Simulation summary

Task: estimate the GGA-PBEsol result for the (100) surface of GdCuO3 (Pnma) (12.5 Å film).
Answer: ionization potential 5.59 eV